First-principles data

NiCoRuSi6 [P3m1] by DFT (r2SCAN) -> average DOS within approximately ±0.2 eV of the Fermi level 0.328 states/eV per atom
A15 Mo3Ga [Pm-3n] by DFT (PBE) -> average DOS within approximately ±0.2 eV of the Fermi level 0.474 states/eV per atom
MnGa2S4, sheet by PBE+rVV10L -> average DOS within approximately ±0.2 eV of the Fermi level 0.282 states/eV per atom, degree of spin polarisation around EF 16.16 %, maximum local spin moment 3.955 μ_B
Al2CdCGe [P3m1], in the unit cell of ZnAl2CGe by DFT (PBE) -> average DOS within approximately ±0.2 eV of the Fermi level 0.472 states/eV per atom
MoW2Si6 [I4/mmm] by DFT (r2SCAN) -> average DOS within approximately ±0.2 eV of the Fermi level 0.072 states/eV per atom
TiCrCN [R3m], on the lattice of TiWCN by DFT (PBEsol) -> average DOS within approximately ±0.2 eV of the Fermi level 0.700 states/eV per atom, avg. Fermi velocity vF 2.527 10⁵ m/s, degree of spin polarisation around EF 45.66 %, maximum local spin moment 2.122 μ_B
FeCo3 [Cmmm], +2.25% uniaxial strain along [001] by BLYP -> average DOS within approximately ±0.2 eV of the Fermi level 1.108 states/eV per atom, avg. Fermi velocity vF 2.872 10⁵ m/s, degree of spin polarisation around EF -72.98 %, maximum local spin moment 2.580 μ_B, energy relative to the unstrained structure 2.842 meV per atom, longitudinal stress in uniaxial tension (+) or compression (−) 3.107 GPa
HfVTiO6 [P3m1], at 10 GPa by PBEsol+U -> average DOS within approximately ±0.2 eV of the Fermi level 0.241 states/eV per atom, degree of spin polarisation around EF 99.99 %, maximum local spin moment 1.094 μ_B
GaFe3Mn3Ge [P4mm], biaxial ε∥ = +2.25%, (001) plane by DFT-LDA -> average DOS within approximately ±0.2 eV of the Fermi level 1.017 states/eV per atom, degree of spin polarisation around EF -6.30 %, maximum local spin moment 2.404 μ_B
Cd4TiCaSb4 [P2/m] by DFT (PBEsol) -> average DOS within approximately ±0.2 eV of the Fermi level 0.429 states/eV per atom, degree of spin polarisation around EF 73.55 %, maximum local spin moment 1.266 μ_B
Ag6SbBi [P-6m2], in the unit cell of Na6SbBi by DFT (r2SCAN) (remark: doubtful) -> average DOS within approximately ±0.2 eV of the Fermi level 0.231 states/eV per atom
ZnTiAg2 [Fm-3m] by DFT-LDA -> average DOS within approximately ±0.2 eV of the Fermi level 0.460 states/eV per atom, avg. Fermi velocity vF 4.328 10⁵ m/s